Calculated properties

Task: estimate the r2SCAN+rVV10 result for a germanium dopant on a silicon site (Ge_Si) in Cr3 Nb2 Si1 (space group #194) (substituted fraction x = 1/6).
Answer: density of states within about 0.4 eV of the Fermi level 0.514 states/eV per atom

Task: estimate the HSE12+SOC result for a sheet of Pt2SSe2Te (space group P21) (4 layers) (remark: doubtful).
Answer: ionization energy 6.30 eV

Q: What does r2SCAN+rVV10 give for a neutral vacant carbon site (Va_C) in C1 Mn2 Sc2 Si2 (space group #139) (35-atom cell, chemical potentials of the pure elements) (remark: doubtful: it includes the strain energy of another functional's geometry)?
A: The formation energy is -0.66 eV.

Q: What does DFT (PBEsol) give for a (0001)-oriented slab of TiGe2 (titanium digermanide) (film thickness ~11 Å)?
A: The calculated band gap is 0.00 eV.